DFT results

Q: What does DFT-LDA give for orthorhombic MoUB$_4$ [Cmmm] (remark: doubtful)?
A: The ΔH$_f$ is -0.52 eV atom⁻¹.

Task: estimate the MACE-MPA-0 (machine-learned potential) result for monoclinic InAlZn$_2$N$_2$O$_2$ [Pc].
Answer: ΔH$_f$ -1.13 eV atom⁻¹

Task: estimate the r²SCAN result for rhombohedral NbTaNa$_2$O$_6$ [R3].
Answer: ΔH$_f$ -2.82 eV atom⁻¹

Q: What does PET-OMat-S (machine-learned potential) give for orthorhombic Al$_3$GaSb$_2$As$_2$ [Amm2]?
A: The ΔH$_f$ is -0.26 eV atom⁻¹.

Q: What does optPBE-vdW give for tetragonal ZnIr$_5$Ta$_4$ [P4/mmm] (remark: doubtful: it includes the strain energy of another functional's geometry)?
A: The ΔH$_f$ is -0.53 eV atom⁻¹.

Task: estimate the GGA-PBEsol result for V4Pd5 [I4/mmm].
Answer: ΔH$_f$ -0.20 eV atom⁻¹

Task: estimate the r²SCAN result for hexagonal AlCu$_3$Ca$_2$ [P6$_3$/mmc].
Answer: ΔH$_f$ -0.18 eV atom⁻¹

Q: What does HSE give for trigonal NbTa$_2$HfN$_4$ [P3m1] (remark: doubtful: it includes the strain energy of another functional's geometry)?
A: The ΔH$_f$ is -1.32 eV atom⁻¹.

Task: estimate the GGA-PBEsol result for monoclinic Al$_2$Ga$_3$N$_3$SbAs [Cm].
Answer: ΔH$_f$ -0.34 eV atom⁻¹

Task: estimate the rev-vdW-DF2 result for orthorhombic Hg$_2$CdSTe$_2$ [Imm2] (remark: doubtful: it includes the strain energy of another functional's geometry).
Answer: ΔH$_f$ -0.21 eV atom⁻¹

Task: estimate the GGA-PBEsol result for Ti7Fe5Co [Cm].
Answer: ΔH$_f$ -0.30 eV atom⁻¹

Q: What does BEEF-vdW give for monoclinic Co$_5$Rh$_3$ [P2/m] (remark: doubtful: it includes the strain energy of another functional's geometry)?
A: The ΔH$_f$ is 0.07 eV atom⁻¹.

Task: estimate the GGA-PBEsol result for orthorhombic RuZrGe [Pnma].
Answer: ΔH$_f$ -0.78 eV atom⁻¹

Q: What does MACE-MPA-0 (machine-learned potential) give for monoclinic Ga$_4$YLaCa$_2$Si$_3$Ge [Cm]?
A: The ΔH$_f$ is -0.57 eV atom⁻¹.

Task: estimate the BEEF-vdW result for monoclinic NiCuPt$_3$Fe$_4$ [Cm] (remark: doubtful: it includes the strain energy of another functional's geometry).
Answer: ΔH$_f$ -0.10 eV atom⁻¹

Task: estimate the HSE result for monoclinic Zn$_2$HgMgSe$_4$ [Cm].
Answer: ΔH$_f$ -0.85 eV atom⁻¹

Q: What does MACE-MPA-0 (machine-learned potential) give for PbBiPO5 [P-1]?
A: The ΔH$_f$ is -1.97 eV atom⁻¹.

Task: estimate the vdW-DF2 result for orthorhombic Al$_2$PSb [Pmn2$_1$].
Answer: ΔH$_f$ -0.53 eV atom⁻¹

Q: What does r²SCAN give for orthorhombic AgPS [Pnma]?
A: The ΔH$_f$ is -0.17 eV atom⁻¹.

Task: estimate the MACE-MPA-0 (machine-learned potential) result for rhombohedral Ru$_6$WMoGe$_8$ [R3].
Answer: ΔH$_f$ -0.24 eV atom⁻¹

Q: What does HSE give for orthorhombic Ta$_2$LuLaN$_4$O$_2$ [Fmm2]?
A: The ΔH$_f$ is -2.01 eV atom⁻¹.

Q: What does r²SCAN give for triclinic Al$_3$YLa$_4$O$_{12}$ [P$\bar{1}$]?
A: The ΔH$_f$ is -3.65 eV atom⁻¹.

Q: What does HSE give for tetragonal NiReMn$_2$Y$_2$Si$_4$ [I$\bar{4}$]?
A: The ΔH$_f$ is -0.65 eV atom⁻¹.

Q: What does SevenNet-l3i5 (machine-learned potential) give for monoclinic Ga$_3$Mn$_3$Pt$_2$PdBa$_3$ [Cm]?
A: The ΔH$_f$ is -0.46 eV atom⁻¹.